Calculated properties

We ran HSE06 on PtAu [P4/nmm] and found that its electronic DOS in a window of about ±0.2 eV centered on the Fermi energy is 0.530 states/eV per atom and its Fermi velocity averaged over the Fermi surface is 6.755 10⁵ m/s.
When Pt6InGe [P4/mmm] is calculated with r2SCAN, the electronic DOS in a window of about ±0.2 eV centered on the Fermi energy is 0.507 states/eV per atom.